Computed values

We ran r²SCAN on an In atom (neighbours O at 2.06, 2.07, 2.18 and 2.23 Å; H at 1.83 Å; nearest metal Zn at 3.22 Å; 1.83 Å from the defect) at an O vacancy holding one H (charge -1; as H on metal; the missing O was bonded to 3 In; nearest metals In at 1.8 Å, In at 2.0 Å, In at 3.0 Å, In at 3.5 Å and Zn at 3.5 Å) in amorphous indium zinc oxide with an atomic In:Zn ratio of 2:1 (remark: not checked against measurements; a learned potential made the glass; it may ionize in a larger cell; metals trap two of the electrons, and in HSE06 such forms are almost never as stable as charge +1; includes a lasting rearrangement of the glass; without the cell's charged background, about 0.2 eV higher per unit of positive charge; with the core hole its sign may differ) and found that its In 1s XPS binding energy shift (initial-state approximation) referenced to the mean of all In sites in the defect-free film is 0.08 eV and its initial-state In 1s core-level shift (CLS) from the same atom's binding energy in the pristine structure is 0.32 eV. When an In atom (bonded to 5 O; 3.37 Å from the defect) at interstitial H (charge +1; as a hydroxyl; nearest metals Zn at 2.3 Å, Zn at 2.4 Å, Zn at 2.6 Å, Zn at 2.6 Å and Zn at 2.6 Å) in amorphous In-Zn oxide (In:Zn = 1:2) is calculated with r²SCAN (remark: not checked against measurements; a learned potential made the glass; without the cell's charged background, about 0.2 eV higher per unit of positive charge; with the core hole its sign may differ), the In 1s XPS binding energy shift (initial-state approximation) referenced to the mean of all In sites in the defect-free film is -0.04 eV and the initial-state In 1s core-level shift (CLS) from the same atom's binding energy in the pristine structure is 0.04 eV.